Calculated properties

Compound & System & Theory & Remark & Result \\
\hline
N-transfer step from adsorbed CH$_{2}$N to the Pt(111) surface, CH$_{2}$N* → CH$_{2}$* + N* & - & RPBE//rev-vdW-DF2 & not checked against measurements & reaction energy (each species adsorbed separately) 0.23 eV \\
loss of one I atom from adsorbed SiH$_{2}$I$_{2}$ to the Co/Si-terminated CoSi$_{2}$(110) surface, leaving SiH$_{2}$I* and I* & - & rev-vdW-DF2 & not checked against measurements & reaction energy (each species adsorbed separately) -1.14 eV \\
Ge(111), with one H on each top Ge atom & etch step (*Ge)GeBr3 → *GeBr + GeBr2(g) (GeBr2 leaving), 1.25 nm² cell & RPBE//r²SCAN+rVV10 & r2SCAN+rVV10 missed its lab check on desorption & reaction energy (to the separated products) 0.04 eV \\
the reaction Ni(iPr-dad)2* → Ni(CH3CH(CH2)NCHCHNCH(CH3)CH3)(iPr-dad)* + H* on Al-terminated NiAl(100) & iPr-dad: 1,4-diisopropyl-1,4-diazabutadiene & r²SCAN+rVV10//rev-vdW-DF2 & this method puts whole depositions too far uphill & reaction energy (each species adsorbed separately) -3.77 eV \\
amorphous SiO2 of ordinary density, built by bond switching & reaction Si-O + HBr → Si-Br + H-O of one molecule with one Si-O bond, at one 1.62 Å bond picked for a low transition state, with the attacked Si bonded to 4 O, and the leaving O to 2 Si at an angle of 122° to the bond & rev-vdW-DF2 on r²SCAN+rVV10 geometries & the same calculation in r2SCAN+rVV10 missed its lab check on reaction energies; the glass is a bond-switching model; the attacked bond doesn't fully break & reaction energy (from the free gas and the empty glass, negative if favourable) 0.37 eV \\
HCHO* dissociation to CH$_{2}$* + O* on PF$_{3}$/Ir(111) with 2.9 PF$_{3}$ species/nm² & supercell area of 1.03 nm² & rev-vdW-DF2 & not checked against measurements; an adsorbed state may be short-lived & reaction energy (each species adsorbed separately) -0.11 eV \\
a-C:H network whose H atomic fraction is 36% (represented by C$_{96}$H$_{54}$) & reaction C=C + HBr → C(Br)-CH of one molecule with one C=C bond, at one 1.34 Å bond picked for a low transition state, with the attacked C bonded to 3 C, and the double bond's other C to 1 H and 2 C at angles of 119° and 126° to the bond & rev-vdW-DF2 on r²SCAN+rVV10 geometries & the same calculation in r2SCAN+rVV10 missed its lab check on reaction energies; the glass is a bond-switching model & reaction energy (from the free gas and the empty glass, negative if favourable) -0.57 eV \\
aluminum–F bond-breaking step Al(CH$_{3}$CH(CH$_{2}$)CH$_{3}$)F* → Al(CH$_{3}$CH(CH$_{2}$)CH$_{3}$)* + F* on the Al-terminated D023 ZrAl$_{3}$(110) slab & - & r²SCAN+rVV10//rev-vdW-DF2 & this method puts whole depositions too far uphill & reaction energy (each species adsorbed separately) 0.24 eV \\
reaction CpH* → (Cp)* + H* on Ni-terminated δ-Ni2Si(100) (axes b < a < c) precovered with 15.3 Si per nm² & supercell area of 1.05 nm² & RPBE//rev-vdW-DF2 & not checked against measurements; the surface itself rearranges & reaction energy (each species adsorbed separately) 0.32 eV \\
reaction AlH(EtCp)* → AlH* + (EtCp)* on Al-terminated Ni2Al3(10-11) & - & optB88-vdW//rev-vdW-DF2 & this method puts whole depositions too far uphill & reaction energy (each species adsorbed separately) -0.80 eV \\
bare W(110) & reaction F* + SiF3* → SiF4 (ligand's removal by a reducing agent's fragment; following SiF4 → SiF3* + F*; the grafted Si is bonded to three W of the surface), 1.13 nm² cell & r²SCAN+rVV10 & not checked against measurements & reaction energy (to the separated products) 1.34 eV; reaction energy (to the adsorbed products, before desorption) 0.41 eV; desorption energy of the gaseous product 0.92 eV \\
Si$_{0.5}$Ge$_{0.5}$(100)-(2×1) surface, each dimer atom capped by one F & etch step (*Ge)GeF3 → *GeF + GeF2(g) (GeF2 leaving; once the site has reacted with 2 F2), 1.22 nm² supercell & rev-vdW-DF2//r²SCAN+rVV10 & r2SCAN+rVV10 missed its lab check on desorption; one random arrangement of the alloy; other bonds change too & reaction energy (to the separated products) 0.99 eV; desorption energy of the gaseous product 0.58 eV \\
La$_{2}$Si$_{2}$O$_{7}$ in non-crystalline form & reaction La-O + NH3 → La-NH2 + H-O of one molecule with one La-O bond, minimum encountered when sampling such bonds & rev-vdW-DF2 on r²SCAN+rVV10 geometries & the same calculation in r2SCAN+rVV10 missed its lab check on reaction energies; a learned potential made the glass; the search is unsure in glasses with a metal; the attacked bond doesn't fully break & reaction energy (from the free gas and the empty glass, negative if favourable) -0.31 eV \\
the reaction SiH3N(CH3)2* → N(CH3)2* + SiH3* on Mo/Si-terminated tetragonal MoSi2(110) & - & rev-vdW-DF2 & not checked against measurements & reaction energy (each species adsorbed separately) 0.22 eV \\
reaction Me-amd* → CH3CNCH3* + CH3N* on Al/Cu-terminated η2-CuAl(001) (axes b < c < a) & Me-amd: N,N'-dimethylacetamidinate & r²SCAN+rVV10//rev-vdW-DF2 & not checked against measurements & reaction energy (each species adsorbed separately) 0.70 eV \\
H-transfer step from adsorbed C$_{2}$H$_{5}$ to the Rh(100) surface, C$_{2}$H$_{5}$* → C$_{2}$H$_{4}$* + H* & - & rev-vdW-DF2 & not checked against measurements & reaction energy (each species adsorbed separately) -0.43 eV \\
formation of HCOO* and H* from HCOOH* on the Ru(10-15) slab with EtCp preadsorbed at a surface density of 1.8 nm⁻² & supercell area of 1.69 nm² & RPBE//rev-vdW-DF2 & not checked against measurements; an adsorbed state may be short-lived & reaction energy (each species adsorbed separately) -1.15 eV \\
amorphous HfAl2O5 & reaction Hf-O + H2 → Hf-H + H-O of one molecule with one Hf-O bond, at one 2.07 Å bond picked for a low product, with the attacked Hf bonded to 7 O, and the leaving O to 2 Al and 1 Hf at angles of 103° and 104° to the bond & r²SCAN+rVV10 & this method missed its lab check on reaction energies; a learned potential made the glass; other bonds change too; the search is unsure in glasses with a metal; the attacked bond doesn't fully break & reaction energy (from the free gas and the empty glass, negative if favourable) 0.52 eV \\
the reaction Hf(N(CH3)2)4* → Hf(N(CH3)2)3* + N(CH3)2* on Si-terminated HfSi(210) (axes b < c < a) & - & RPBE//rev-vdW-DF2 & this method puts whole depositions too far uphill & reaction energy (each species adsorbed separately) -1.03 eV \\
cyclo[CH(CH$_{3}$)CH$_{2}$N(CH$_{3}$)$_{2}$SiHO]* → SiHOCH(CH$_{2}$N(CH$_{3}$)$_{2}$)(CH$_{3}$)* on Ni(111) & - & optB88-vdW//rev-vdW-DF2 & not checked against measurements & reaction energy (each species adsorbed separately) 0.22 eV \\
clean Nb(110) & reaction TiCl4 → TiCl3* + Cl* (dissociative adsorption), 1.23 nm² supercell & RPBE//r²SCAN+rVV10 & not checked against measurements; a structure isn't fully relaxed & reaction energy (from the separated reactants to the product, at the best site found) -2.25 eV \\
reaction HfCp(NH)Cl* → HfCpNCl* + H* on Hf/N-terminated HfN(100) & - & r²SCAN+rVV10//rev-vdW-DF2 & this method puts whole depositions too far uphill & reaction energy (each species adsorbed separately) 0.22 eV \\
HfSiO$_{4}$ in non-crystalline form & reaction Si-O + HCl → Si-Cl + H-O of one molecule with one Si-O bond, 3 typical bonds, averaged & rev-vdW-DF2 on r²SCAN+rVV10 geometries & the same calculation in r2SCAN+rVV10 missed its lab check on reaction energies; a learned potential made the glass; the search is unsure in glasses with a metal; many such bonds gave no path; at some sites the attacked bond doesn't fully break & reaction energy (from the free gas and the empty glass, negative if favourable) 1.21 eV \\
hydrogenated amorphous silicon carbide (a-SiC:H, 42 at.% H, Si$_{40}$C$_{44}$H$_{60}$ cell) & reaction Si-H + CH3OH → Si-OCH3 + H2 of one molecule with one Si-H bond, scissile bond 1.49 Å, one site picked for a low-lying TS, Si reaction center bound to 1 H and 3 C, departing H bound to 1 Si & r²SCAN on r²SCAN+rVV10 geometries & the same calculation in r2SCAN+rVV10 missed its lab check on reaction energies; the glass is a bond-switching model & reaction energy (from the free gas and the empty glass, with the by-product removed to the gas, negative if favourable) -0.66 eV \\